Calculated properties

1. Co4 Hf3 Sc4 Zr3 (P-1): HSE06 DOS within ~0.4 eV of E_F 0.815 states/eV per atom
2. Sc2HfIr9 (P4/mmm), neutral O interstitial, 24-atom cell: r2SCAN DOS within ~0.4 eV of E_F 0.717 states/eV per atom
3. Nb3 Rh1 (Pm-3n), tin at the niobium position (Sn_Nb), sublattice concentration 1/24: HSE06 DOS within ~0.4 eV of E_F 0.533 states/eV per atom
4. CrPt6In (P4/mmm): HSE06 DOS within ~0.4 eV of E_F 0.530 states/eV per atom, near-E_F spin polarization 36.00 %, largest local spin magnetic moment μ_spin 3.133 μB
5. SrPt2Cd4 (P42/mnm), neutral Sr vacancy, 28-atom cell: HSE06 DOS within ~0.4 eV of E_F 0.322 states/eV per atom
6. r-TiAl2: M06-SX DOS within ~0.4 eV of E_F 0.274 states/eV per atom
7. Hf5 Si3 (P6_3/mcm), aluminum at the hafnium position (Al_Hf) (8-fold site), sublattice concentration 1/20: SOGGA DOS within ~0.4 eV of E_F 0.514 states/eV per atom
8. PtCu2Al (C2/m), neutral Cu-on-Pt antisite, 36-atom cell: TASK DOS within ~0.4 eV of E_F 0.278 states/eV per atom
9. La1 Rh4 Si4 Y1 (Cmmm): TM DOS within ~0.4 eV of E_F 0.468 states/eV per atom
10. Ag1 Cr4 Se8 Zn1 (I-4m2): LDA DOS within ~0.4 eV of E_F 0.339 states/eV per atom, near-E_F spin polarization 71.15 %, largest local spin magnetic moment μ_spin 3.240 μB
11. N8 Sc5 Ti3 (R-3m), indium at the scandium position (In_Sc) (site 3 of 3), sublattice concentration 1/10: PBEsol DOS within ~0.4 eV of E_F 0.267 states/eV per atom
12. Co2 La2 Si1 (R-3m), neutral lanthanum self-interstitial (La_i), 35-atom supercell: r2SCAN DOS within ~0.4 eV of E_F 0.941 states/eV per atom